DFT results

- hafnium titanium nitride (Hf3TiN4) in P-1, molybdenum on the hafnium site (site 2 of 2), +1.5% equibiaxial strain in (010) ∥ cubic {110}, replacing 1 in every 12: DFT-PBE near-Fermi-level density of states (DOS, window half-width ≈ 0.4 eV) 0.385 states/eV per atom
- tungsten molybdenum telluride (WMoTe4) in Pmn2_1: DFT (LDA) near-Fermi-level density of states (DOS, window half-width ≈ 0.4 eV) 0.340 states/eV per atom
- tin germanide (SnGe4) in Cm: DFT-PBE near-Fermi-level density of states (DOS, window half-width ≈ 0.4 eV) 0.058 states/eV per atom
- Pt4GeSi3 in Pm: DFT-PBEsol near-Fermi-level density of states (DOS, window half-width ≈ 0.4 eV) 0.257 states/eV per atom
- magnesium aluminum boride (MgAl3B8) in P6/mmm, neutral magnesium monovacancy, 48-atom supercell: DFT-PBE (remark: doubtful) near-Fermi-level density of states (DOS, window half-width ≈ 0.4 eV) 0.117 states/eV per atom
- beta-tin Si in I4_1/amd, neutral oxygen interstitial, 32-atom supercell: DFT-PBEsol (remark: doubtful: the k-mesh, or the interpolation on it, may be too coarse) near-Fermi-level density of states (DOS, window half-width ≈ 0.4 eV) 0.371 states/eV per atom
- PbSiGe2 in Pmm2, Ga substituting for Pb, 1 in 8: DFT-PBE near-Fermi-level density of states (DOS, window half-width ≈ 0.4 eV) 0.149 states/eV per atom
- barium copper gallium phosphide (BaCuGaP2) in I-4m2: DFT-PBE (remark: doubtful) near-Fermi-level density of states (DOS, window half-width ≈ 0.4 eV) 0.125 states/eV per atom
- Ga2NP in P3m1, neutral Ga vacancy (next to 1 N), 36-atom cell: DFT-PBE near-Fermi-level density of states (DOS, window half-width ≈ 0.4 eV) 0.124 states/eV per atom
- NbMo3C2N2 in P3m1, boron on the carbon site (next to 6 Mo), 1 in every 8 substituted: DFT-PBEsol near-Fermi-level density of states (DOS, window half-width ≈ 0.4 eV) 0.308 states/eV per atom
- hafnium zirconium nitride (Hf3ZrN4) in I4/mmm: DFT-PBE near-Fermi-level density of states (DOS, window half-width ≈ 0.4 eV) 0.309 states/eV per atom
- intermetallic IrRhCu6 in P-6m2, neutral antisite iridium on the copper sublattice (site 1 of 2), 24-atom supercell: DFT-r2SCAN near-Fermi-level density of states (DOS, window half-width ≈ 0.4 eV) 0.818 states/eV per atom
- palladium silicide (Pd2Si) in P-62m: DFT-r2SCAN near-Fermi-level density of states (DOS, window half-width ≈ 0.4 eV) 0.203 states/eV per atom
- tin lead silicide (Sn2PbSi) in P2_1/m: DFT-r2SCAN near-Fermi-level density of states (DOS, window half-width ≈ 0.4 eV) 0.110 states/eV per atom
- actinium hydride (AcH2) in Fm-3m, fluorine on the hydrogen site, 1 in every 32 substituted: DFT-r2SCAN near-Fermi-level density of states (DOS, window half-width ≈ 0.4 eV) 0.280 states/eV per atom
- molybdenum boride (Mo5B6) in Cmmm, vanadium on the molybdenum site (site 1 of 3), dopant: V, 10%: WC near-Fermi-level density of states (DOS, window half-width ≈ 0.4 eV) 0.404 states/eV per atom
- Cu3P in P-3c1, neutral Cu-on-P antisite, 24-atom cell: RPBE near-Fermi-level density of states (DOS, window half-width ≈ 0.4 eV) 0.247 states/eV per atom
- niobium molybdenum sulfide (NbMoS4) in P-6m2, tantalum on the niobium site, +3% (0001) epitaxial strain, dopant fraction 1/4: r2SCAN+D3(BJ)+SOC near-Fermi-level density of states (DOS, window half-width ≈ 0.4 eV) 0.310 states/eV per atom
- niobium tungsten aluminum carbide (NbWAlC) in P6_3mc: DFT-PBE near-Fermi-level density of states (DOS, window half-width ≈ 0.4 eV) 0.444 states/eV per atom
- strontium lanthanum silicide (Sr3LaSi8) in R32, gallium on the silicon site (site 1 of 2), 1 in every 16 substituted: r2SCAN+SOC near-Fermi-level density of states (DOS, window half-width ≈ 0.4 eV) 0.263 states/eV per atom
- intermetallic Al2Pd3 in I4/mmm, neutral oxygen interstitial, 25-atom supercell: DFT-PBE near-Fermi-level density of states (DOS, window half-width ≈ 0.4 eV) 0.333 states/eV per atom
- Zr2InC MAX phase, neutral indium monovacancy, 32-atom supercell: DFT-r2SCAN near-Fermi-level density of states (DOS, window half-width ≈ 0.4 eV) 0.372 states/eV per atom
- indium gold aluminum phosphide (InAuAl2P4) in Pmm2, neutral antisite phosphorus on the gold sublattice, 32-atom supercell: revPBE+D3(BJ) near-Fermi-level density of states (DOS, window half-width ≈ 0.4 eV) 0.249 states/eV per atom
- hafnium zirconium titanium nitride (HfZr2Ti3N6) in Cm: rev-vdW-DF2 near-Fermi-level density of states (DOS, window half-width ≈ 0.4 eV) 0.391 states/eV per atom
- hafnium tantalum carbide (HfTa4C5) in C2/m: optB88-vdW near-Fermi-level density of states (DOS, window half-width ≈ 0.4 eV) 0.284 states/eV per atom
- intermetallic Hf2Au in I4/mmm, niobium on the hafnium site, dopant: Nb, 10%: DFT-PBE near-Fermi-level density of states (DOS, window half-width ≈ 0.4 eV) 0.590 states/eV per atom
- Nb2C in Pnma: RPBE near-Fermi-level density of states (DOS, window half-width ≈ 0.4 eV) 0.442 states/eV per atom
- InBP2 in R3m, mercury on the indium site, 1 in every 7 substituted: DFT-PBEsol near-Fermi-level density of states (DOS, window half-width ≈ 0.4 eV) 0.168 states/eV per atom
- LuN in I4/mmm, Hf substituting for Lu, under -0.8% of biaxial strain in the (001) plane, 25% Hf: DFT-PBE (remark: doubtful) near-Fermi-level density of states (DOS, window half-width ≈ 0.4 eV) 0.141 states/eV per atom
- SbIn2As3 in P-6m2, neutral antisite indium on the antimony sublattice, 24-atom supercell: WC near-Fermi-level density of states (DOS, window half-width ≈ 0.4 eV) 0.382 states/eV per atom
- TaSiC2 in P-4m2, phosphorus on the carbon site, 1 in every 16 substituted: DFT-r2SCAN near-Fermi-level density of states (DOS, window half-width ≈ 0.4 eV) 0.419 states/eV per atom
- intermetallic Au2CuSn3 in Cmc2_1, arsenic on the tin site (next to 4 Au and 2 Cu), dopant: As, 8.33%: DFT-PBEsol near-Fermi-level density of states (DOS, window half-width ≈ 0.4 eV) 0.377 states/eV per atom